Simulation summary

- tetragonal BaCdAsF (P4/nmm, tetragonal): r²SCAN+rVV10, without spin-orbit coupling, averaged at 300 K, over all directions avg. mh* 0.55 m_e